MoO(acac)2(OH) adsorbed on Mo(111), acac: acetylacetonate by r2SCAN+rVV10//rev-vdW-DF2 (remark: the same calculation in rev-vdW-DF2 missed its lab check; close to its periodic image, so may depend on the cell's size) -> E$_{f}$ (vs. Mo(s), CH$_{4}$(g), H$_{2}$O(g), H$_{2}$(g)) 2.83 eV
amorphous SiOCN with 11 at.% H (Si$_{40}$O$_{40}$N$_{18}$C$_{10}$H$_{14}$ model), reaction Si-O + CH3OH → Si-OCH3 + H-O of one molecule with one Si-O bond, one scissile bond of 1.63 Å selected for a low-lying transition state, with 4 O around the target Si and 2 Si around the leaving O, whose other bond is at 156° to it by transition-state theory on r2SCAN+rVV10 (remark: not checked against measurements; the glass is a bond-switching model; no tunnelling or back reaction) -> log10 of the pre-exponential factor in s⁻¹ at 25 °C, including the zero-point contribution 12.7, log₁₀ k (k in s⁻¹, from the reactant complex, 400 °C) 4.6, base-10 logarithm of the per-bond reaction rate in s⁻¹ under equilibrium with the gas phase (p = 1 bar, T = 400 °C) 2.7, log10 of the pre-exponential factor in s⁻¹ at 400 °C, including the zero-point contribution 11.7, log₁₀ k (k in s⁻¹, from the reactant complex, 900 °C) 7.3, base-10 logarithm of the per-bond reaction rate in s⁻¹ under equilibrium with the gas phase (p = 1 bar, T = 900 °C) 3.3
otherwise Cl-terminated Ge(001)-(2×1), reaction I* + H* → HI(g) (recombinative desorption) at the two atoms of one dimer (Ge-I and Sn-H), lateral cell area of 2.56 nm² by rev-vdW-DF2//r2SCAN+rVV10 (remark: not checked against measurements) -> reaction energy with products at infinite separation 1.38 eV, reaction energy with products still adsorbed 0.66 eV, E$_{des}$ of the gaseous product 0.72 eV
Si–C bond cleavage by HF in the low-k organosilicate cluster model Si(OH)$_{3}$-CH$_{3}$ in aqueous solution, 6 additional explicit H₂O, etchant at 1 mol L⁻¹, alternative pathway (associative) rather than the lowest found by PBE0-D3(BJ)/SMD//B3LYP-D4 (remark: this method missed its lab check) -> Gibbs free energy barrier at 25 °C (largest rise from the reactants or any preceding minimum) 167.7 kJ mol⁻¹